Computed values

Ge4TeSe3 [R3m] / DFT-PBEsol / volume per atom 23 Å³/atom
LaScTe3 [P3m1] / PBE+D3(BJ) / volume per atom 38 Å³/atom
La3PTe2 [I4/mmm] / DFT-PBEsol / volume per atom 31 Å³/atom
NbWSi4 [C2/m] / PET-MAD-S 1.6 (machine-learned potential) / volume per atom 14 Å³/atom
SrCH2O3Cl [C2/m] / DFT-PBEsol / volume per atom 13 Å³/atom
BaSrZr2O6 [I-42m] / rigid-ion Morse (force field) / volume per atom 15 Å³/atom
Cs2PbGeI2Br4 [I4/mmm] / DFT-PBEsol / volume per atom 39 Å³/atom
In2AlAs3 [I-4m2] / SevenNet-l3i5 (machine-learned potential) / volume per atom 28 Å³/atom